Calculated properties

[RPBE//r2SCAN+rVV10] (10-14) NiCl2, reaction NiH2* → Ni vacancy + NiH2(g) at a top Ni atom (originally bonded to 5 Cl), 1.44 nm² supercell (remark: not checked against measurements; another spin state is close in energy; includes a rearrangement of the surface): desorption energy (E_des) of the etch product = 2.90 eV
[B3LYP-D4/C-PCM] first transition state in the aqueous cleavage of the B-O bond of [B(OH)2F-OSiH3]⁻ (a cluster model of borosilicate glass) by H3PO4, 3 further explicit waters, etchant at 1 mol/L, dissociative path; at this point: B-O breaks and H transfer: internuclear distance of the scissile B–O bond to the leaving group = 1.902 Å, abs(ν_imag) = 229 cm⁻¹
[a collision-limit estimate on PBE0-D3(BJ)] gas-phase reaction NbF4(NHtBu) → NbF4 + NHtBu (remark: not checked against measurements): log10 of the upper limit to the high-pressure-limit rate constant (s⁻¹) at 200 °C = -14.5, log10 of the upper limit to the high-pressure-limit rate constant (s⁻¹) at 300 °C = -8.5, log10 of the upper limit to the high-pressure-limit rate constant (s⁻¹) at 400 °C = -4.2
[PW6B95-D3(BJ)//ωB97X-D3(BJ)] the gas-phase ligand exchange GeCl4 + Zn(C2H5)2 → GeCl3CH2CH3 + Zn(C2H5)Cl (remark: not checked against measurements): enthalpy barrier at 298 K with respect to the free reactants on the singlet potential energy surface = 53.2 kJ mol⁻¹
[r2SCAN-D4//ωB97X-D3(BJ)] the gas-phase dissociative ionization e⁻ + SnMeF2 → SnMeF⁺ + F + 2 e⁻ (remark: not checked against measurements): minimum energy thermochemically required for the reaction at 0 K = 12.27 eV
[ωB97M-V//ωB97X-D3(BJ)] reactant complex of the gas-phase oxygen transfer PtCl2(CO) + N2O → PtOCl2(CO) + N2, spin multiplicity 1 (remark: not checked against measurements; strong spin-orbit coupling is left out): enthalpy minus the summed enthalpies of the isolated reactants, all at 298 K = -71.3 kJ mol⁻¹
[r2SCAN on HSE06 geometries] ordered Hf0.5Zr0.5O2 in Pc, No. 7, aluminum dopant on a zirconium site, polar orthorhombic phase, Hf and Zr in alternate (001) planes, charge 0, spin 1/2, about C1 symmetry, nucleus: Zr with 7 O at 2.03 to 2.31 Å, 4.79 Å from the atom with the most spin (remark: a lower, rearranged state exists; the isotropic part is numerically unsure by about 3 MHz; the isotropic part lacks core polarization; in a test radical the isotropic part was over 25% off the all-electron value): a_iso(⁹¹Zr) = -2.55 MHz
[DFT (r2SCAN)] interstitial N in a stack of amorphous SiO2 between Ru(0001) electrodes with 1.1 more O per nm², separation of 1.0 Å from the electrode's top atomic plane facing interface 1, areal concentration 10.5×10¹³ cm⁻² (remark: one site in one model; not checked against measurements): formation energy with the electron reservoir at the electrode Fermi level and N2 molecules as the atomic reservoir = -1.38 eV